{"formula": "La8RuSn2", "sg": "C2/m", "xc": "DFT (r2SCAN)", "average Bader charge of La [e]": 0.74, "average Bader charge of Ru [e]": -2.16, "average Bader charge of Sn [e]": -1.89}
{"formula": "copper tin antimonide (Cu₄SnSb)", "sg": "F4̄3m", "xc": "DFT (r2SCAN)", "average Bader charge of Cu [e]": -0.08, "average Bader charge of Sn [e]": 0.31, "average Bader charge of Sb [e]": 0.01}
{"formula": "Zr₃Mn₂Au intermetallic", "sg": "P4/mmm", "xc": "DFT (r2SCAN)", "average Bader charge of Zr [e]": 1.01, "average Bader charge of Mn [e]": -0.80, "average Bader charge of Au [e]": -1.42}
{"formula": "iron titanium sulfide (FeTi₃S₆)", "sg": "P3̄1c", "xc": "DFT (r2SCAN)", "average Bader charge of Fe [e]": 1.17, "average Bader charge of Ti [e]": 1.74, "average Bader charge of S [e]": -1.06}
{"formula": "Zr₄C₂S", "sg": "R3̄m", "xc": "DFT (r2SCAN)", "average Bader charge of Zr [e]": 1.46, "average Bader charge of C [e]": -2.22, "average Bader charge of S [e]": -1.39}
{"formula": "potassium silver cerium chloride (K₃Ag₂CeCl₉)", "sg": "P3̄m1", "xc": "r2SCAN+rVV10", "average Bader charge of K [e]": 0.90, "average Bader charge of Ag [e]": 0.67, "average Bader charge of Ce [e]": 2.15, "average Bader charge of Cl [e]": -0.69}
{"formula": "MnFe3As4", "sg": "Pm", "xc": "DFT (r2SCAN)", "average Bader charge of Mn [e]": 0.80, "average Bader charge of Fe [e]": 0.50, "average Bader charge of As [e]": -0.57}
{"formula": "barium copper fluoride (BaCuF₄)", "sg": "Cmc2₁", "xc": "DFT (r2SCAN)", "average Bader charge of Ba [e]": 1.75, "average Bader charge of Cu [e]": 1.38, "average Bader charge of F [e]": -0.78}
{"formula": "CrFe7", "sg": "Fm-3m", "xc": "DFT (r2SCAN)", "average Bader charge of Cr [e]": 0.50, "average Bader charge of Fe [e]": -0.07}
{"formula": "Ba2ZnBi6", "sg": "C2/m", "xc": "r2SCAN+rVV10", "average Bader charge of Ba [e]": 1.22, "average Bader charge of Zn [e]": -0.04, "average Bader charge of Bi [e]": -0.40}
{"formula": "SrAg5Se4", "sg": "Immm", "xc": "DFT (r2SCAN)", "average Bader charge of Ag [e]": 0.32, "average Bader charge of Sr [e]": 1.48, "average Bader charge of Se [e]": -0.77}
{"formula": "Ba2AgPaS5", "sg": "Cmc21", "xc": "r2SCAN+rVV10", "average Bader charge of Ag [e]": 0.33, "average Bader charge of Ba [e]": 1.48, "average Bader charge of Pa [e]": 2.30, "average Bader charge of S [e]": -1.12}